Computed values

the aqueous equilibrium [Hg(NH3)3(H2O)2]²⁺ + NH3 ⇌ [Hg(NH3)4]²⁺ + 2 H2O
functional: r2SCAN-D4/SMD//B3LYP-D4 with no outer waters
remark: the same calculation in ωB97M-V/SMD missed its lab check; the method's mean absolute error on like measurements is 8.8 log units
log10 of the binding constant at 25 °C: 4.0

solution-phase equilibrium HPO4²⁻ + [Ni(H2O)6]²⁺ ⇌ [Ni(HPO4)(H2O)5]⁰ + H2O (solvent: water), ligand, in any protonation state: phosphate
functional: ωB97M-V/SMD//B3LYP-D4 with 12 explicit outer waters
remark: this method missed its lab check; the method's mean absolute error on like measurements is 1.8 log units
log10 of the binding constant at 25 °C: 4.9
standard Gibbs energy of reaction at 25 °C: -28.0 kJ/mol

reaction [In(H2O)6]³⁺ + C4H5NO4²⁻ ⇌ [In(C4H5NO4)(H2O)4]⁺ + 2 H2O in aqueous solution, ligand, in any protonation state: iminodiacetate
functional: ωB97M-V/C-PCM//B3LYP-D4 with no outer waters
remark: the same calculation in ωB97M-V/SMD missed its lab check
log10 of the binding constant at 25 °C: 44.9

the aqueous equilibrium [HfF5(H2O)2]⁻ + F⁻ ⇌ [HfF6]²⁻ + 2 H2O
functional: PBE0-D3(BJ)/SMD//B3LYP-D4 with 12 explicit outer waters
remark: the same calculation in ωB97M-V/SMD missed its lab check; the method's mean absolute error on like measurements is 2.2 log units
log10 of the binding constant at 25 °C: 4.1

[Cu(C3H4N2)(OH)](aq) + C3H3N2⁻(aq) ⇌ [Cu(C3H3N2)2]⁻(aq) + H2O, ligand, in any protonation state: imidazole
functional: ωB97M-V/SMD//B3LYP-D4 with 12 explicit outer waters plus a DLPNO-CCSD(T) correction found without them
remark: the same calculation in ωB97M-V/SMD missed its lab check; the method's mean absolute error on like measurements is 2.3 log units
log10 of the binding constant at 25 °C: 5.2

reaction [Sc(H2O)7]³⁺ + HPO4²⁻ ⇌ [Sc(HPO4)(H2O)5]⁺ + 2 H2O in aqueous solution, ligand, in any protonation state: phosphate
functional: ωB97M-V/SMD//B3LYP-D4 with 12 explicit outer waters
remark: this method missed its lab check; the method's mean absolute error on like measurements is 1.8 log units
log10 of the binding constant at 25 °C: 8.5
standard Gibbs energy of reaction at 25 °C: -48.6 kJ/mol

the aqueous equilibrium [Pb(NH3)2(H2O)2]²⁺ + NH3 ⇌ [Pb(NH3)3(H2O)2]²⁺
functional: r2SCAN-D4/SMD//B3LYP-D4 with 12 explicit outer waters
remark: the same calculation in ωB97M-V/SMD missed its lab check; the method's mean absolute error on like measurements is 1.9 log units
log10 of the binding constant at 25 °C: 2.1

binding of F⁻ to [SbF4(H2O)]⁻ in water to give [SbF5]²⁻ and H2O
functional: ωB97M-V/SMD//B3LYP-D4 with no outer waters
remark: this method missed its lab check; the method's mean absolute error on like measurements is 8.1 log units
log10 of the binding constant at 25 °C: 8.5
standard Gibbs energy of reaction at 25 °C: -48.3 kJ/mol

the aqueous equilibrium [Ag(H2O)5]⁺ + C3H3N2⁻ ⇌ [Ag(C3H4N2)(OH)] + 4 H2O, ligand, in any protonation state: imidazole
functional: ωB97M-V/SMD//B3LYP-D4 with no outer waters
remark: this method missed its lab check; the method's mean absolute error on like measurements is 8.1 log units; a structure keeps a stray imaginary mode
log10 of the binding constant at 25 °C: 13.9
standard Gibbs energy of reaction at 25 °C: -79.2 kJ/mol

reaction [In(C2H4NO2)(H2O)4]²⁺ + C2H4NO2⁻ ⇌ [In(C2H4NO2)2(H2O)2]⁺ + 2 H2O in aqueous solution, ligand, in any protonation state: glycinate
functional: r2SCAN-D4/SMD//B3LYP-D4 with 12 explicit outer waters
remark: the same calculation in ωB97M-V/SMD missed its lab check; the method's mean absolute error on like measurements is 1.9 log units
log10 of the binding constant at 25 °C: 7.1

aqueous equilibrium [Ag(NH3)2]⁺ + NH3 ⇌ [Ag(NH3)3]⁺
functional: PBE0-D3(BJ)/SMD//B3LYP-D4 with no outer waters
remark: the same calculation in ωB97M-V/SMD missed its lab check; the method's mean absolute error on like measurements is 8.8 log units
log10 of the binding constant at 25 °C: -1.7

reaction of [Cr(HO2)(H2O)5]²⁺ with HO2⁻ in water to give [Cr(HO2)2(H2O)4]⁺ and H2O, ligand, in any protonation state: peroxide
functional: r2SCAN-D4/SMD//B3LYP-D4 with 12 explicit outer waters
remark: the same calculation in ωB97M-V/SMD missed its lab check; the method's mean absolute error on like measurements is 1.9 log units
log10 of the binding constant at 25 °C: 6.4

[Mn(HO2)2(H2O)4](aq) + HO2⁻(aq) ⇌ [Mn(HO2)3(H2O)3]⁻(aq) + H2O, ligand, in any protonation state: peroxide
functional: ωB97M-V/SMD//B3LYP-D4 with no outer waters
remark: this method missed its lab check; the method's mean absolute error on like measurements is 8.1 log units
log10 of the binding constant at 25 °C: 4.7
standard Gibbs energy of reaction at 25 °C: -26.7 kJ/mol

aqueous equilibrium [Sc(H2O)7]³⁺ + C2H4O7P2⁴⁻ ⇌ [Sc(C2H5O7P2)(OH)(H2O)3]⁻ + 3 H2O, ligand, in any protonation state: 1-hydroxyethane-1,1-diphosphonate
functional: ωB97M-V/SMD//B3LYP-D4 with no outer waters
remark: this method missed its lab check; the method's mean absolute error on like measurements is 8.1 log units
log10 of the binding constant at 25 °C: 46.9
standard Gibbs energy of reaction at 25 °C: -267.4 kJ/mol

binding of F⁻ to [ZrF5(H2O)]⁻ in water to give [ZrF6]²⁻ and H2O
functional: ωB97M-V/SMD//B3LYP-D4 with 12 explicit outer waters plus a DLPNO-CCSD(T) correction found without them
remark: the same calculation in ωB97M-V/SMD missed its lab check; the method's mean absolute error on like measurements is 2.3 log units
log10 of the binding constant at 25 °C: 5.0

binding of CN⁻ to [Fe(CN)(H2O)5]⁺ in water to form [Fe(CN)2(H2O)4] and H2O, ligand, in any protonation state: cyanide
functional: ωB97M-V/SMD//B3LYP-D4 with 12 explicit outer waters
remark: this method missed its lab check; the method's mean absolute error on like measurements is 1.8 log units
log10 of the binding constant at 25 °C: 6.0
standard Gibbs energy of reaction at 25 °C: -34.4 kJ/mol

solution-phase equilibrium SO4²⁻ + [Mg(H2O)6]²⁺ ⇌ [Mg(SO4)(H2O)5]⁰ + H2O (solvent: water), ligand, in any protonation state: sulfate
functional: r2SCAN-D4/SMD//B3LYP-D4 with no outer waters
remark: the same calculation in ωB97M-V/SMD missed its lab check; the method's mean absolute error on like measurements is 8.8 log units
log10 of the binding constant at 25 °C: 9.6

[Ga(H2O)6]³⁺(aq) + C3H6NO2⁻(aq) ⇌ [Ga(C3H6NO2)(H2O)4]²⁺(aq) + 2 H2O, ligand, in any protonation state: L-alaninate
functional: r2SCAN-D4/SMD//B3LYP-D4 with no outer waters
remark: the same calculation in ωB97M-V/SMD missed its lab check; the method's mean absolute error on like measurements is 8.8 log units
log10 of the binding constant at 25 °C: 22.1

F⁻ binding to [ScF2(H2O)4]⁺ in water (giving [ScF3(H2O)3] + H2O)
functional: r2SCAN-D4/SMD//B3LYP-D4 with 12 explicit outer waters
remark: the same calculation in ωB97M-V/SMD missed its lab check; the method's mean absolute error on like measurements is 1.9 log units
log10 of the binding constant at 25 °C: 1.2

Br⁻ binding to [Fe(H2O)6]³⁺ in water to give [FeBr(H2O)5]²⁺ and H2O
functional: PBE0-D3(BJ)/SMD//B3LYP-D4 with 12 explicit outer waters
remark: the same calculation in ωB97M-V/SMD missed its lab check; the method's mean absolute error on like measurements is 2.2 log units
log10 of the binding constant at 25 °C: 0.7

reaction of [Ru(H2O)6]³⁺ with C6H5O⁻ in water to give [Ru(C6H5O)(H2O)5]²⁺ and H2O, ligand, in any protonation state: phenolate
functional: ωB97M-V/SMD//B3LYP-D4 with no outer waters
remark: this method missed its lab check; the method's mean absolute error on like measurements is 8.1 log units
log10 of the binding constant at 25 °C: 21.9
standard Gibbs energy of reaction at 25 °C: -124.9 kJ/mol

the aqueous equilibrium [Co(H2O)6]²⁺ + CH3S⁻ ⇌ [Co(CH3S)(H2O)5]⁺ + H2O, ligand, in any protonation state: methanethiolate
functional: r2SCAN-D4/SMD//B3LYP-D4 with 12 explicit outer waters
remark: the same calculation in ωB97M-V/SMD missed its lab check; the method's mean absolute error on like measurements is 1.9 log units; a structure keeps a stray imaginary mode
log10 of the binding constant at 25 °C: 7.6

the aqueous equilibrium [In(H2O)6]³⁺ + C3H4N2 ⇌ [In(C3H4N2)(H2O)5]³⁺ + H2O, ligand, in any protonation state: imidazole
functional: r2SCAN-D4/SMD//B3LYP-D4 with 12 explicit outer waters
remark: the same calculation in ωB97M-V/SMD missed its lab check; the method's mean absolute error on like measurements is 1.9 log units
log10 of the binding constant at 25 °C: 5.3

aqueous equilibrium [PbF3]⁻ + F⁻ + H2O ⇌ [PbF4(H2O)]²⁻
functional: ωB97M-V/SMD//B3LYP-D4 with 12 explicit outer waters
remark: this method missed its lab check; the method's mean absolute error on like measurements is 1.8 log units
log10 of the binding constant at 25 °C: -1.8
standard Gibbs energy of reaction at 25 °C: 10.4 kJ/mol